Simulation summary

adsorbed acetic acid on the bare (110) surface of tungsten, non-dissociative adsorption, θ = 0.88 nm⁻² by r2SCAN+rVV10 (remark: at best metastable, as a reacted form is lower in r2SCAN+rVV10) -> q$_{ads}$ (Bader, net) -1.06 e, ΔΦ -0.65 eV